DFT results

The Si_In defect (next to 1 In and 3 Se) in GaIn2Se3 in No. 12 (1 in 12) was studied in r2SCAN+D3(BJ), where its substitution energy equals 1.9 eV.
a Co4Zn(110) slab in No. 87 (11.8 Å film) was studied in r²SCAN, where its density of states within about 0.2 eV of the Fermi level equals 0.724 states/eV per atom, its spin polarisation near the Fermi level equals -57.90 % and its largest spin moment on one atom equals 2.066 μB.
A (100) film of TaWAu (about 8 Å thick, with Cu for the outermost Au) was studied in r²SCAN, where its density of states within about 0.2 eV of the Fermi level equals 0.672 states/eV per atom.
AlCr3Y2 in No. 166 was studied in GGA-PBEsol, where its density of states within about 0.4 eV of the Fermi level equals 1.367 states/eV per atom.
AlTa in No. 194 was studied in SCAN+rVV10, where its density of states within about 0.4 eV of the Fermi level equals 0.487 states/eV per atom.
Within optPBE-vdW, the (10-10) surface of NpIrSn in P-62m (6.3 Å film) is found to have a density of states within about 0.2 eV of the Fermi level of 1.840 states/eV per atom, a spin polarisation near the Fermi level of 62.75 % and a largest spin moment on one atom of 3.785 μB.
Within HSE, an AgBa2(10-10) slab in No. 164 (8.2 Å film) is found to have a work function of 2.3 eV.
Within r²SCAN, Au2In3Sb in P-4m2 is found to have a lattice constant a of 4.694 Å and a lattice constant c of 6.665 Å.